HgZnSeTe in P3m1, (11-20) surface, 6.5 Å film by PBE+D3 (remark: doubtful: it includes the strain energy of another functional's geometry) → specific surface energy 0.37 J m⁻²